Simulation summary

Q: What does TPSS give for Ga4PAsSb2 (space group Amm2) (at 1 GPa)?
A: The average volume per atom is 25.0 Å³/atom.